Calculated properties

crystal  case  functional  remark  result
hydroxylated α-cristobalite SiO2(101) (single silanols, 4.9 OH/nm²)  band of the bend of OH bonded to Sn (the lower in wavenumber of 2 such; 2 modes per cell) at the reacting site before the step Sn-O-H* + HfCl4 → Sn-O-HfCl3* + HCl (earlier: SnCl4 binds at O-H and loses Cl as HCl, then H2O replaces the grafted group's Cl with OH, releasing HCl (three times)), in-plane cell area of 1.6 nm²  r2SCAN+rVV10  such values missed their lab check in r2SCAN+rVV10  harmonic wavenumber of the band's lowest mode 859 cm-1; harmonic wavenumber of the band's highest mode 889 cm-1; harmonic wavenumber (as seen by a field normal to the surface) 859 cm-1; harmonic wavenumber (as seen by a field parallel to the surface) 883 cm-1
otherwise H-passivated Si(001)-(2×1) surface  band of the antisymmetric Si-H stretch of SiH3 bonded to Si (2 modes per cell) at the reacting site after the step SiH3CH3(g) → SiH3* + CH3* (at the two atoms of one dimer (bare Si and bare Si)), in-plane cell area of 2.4 nm²  r2SCAN+rVV10  the product may have lower forms  harmonic wavenumber of the band's lowest mode 2201 cm-1; harmonic wavenumber of the band's highest mode 2211 cm-1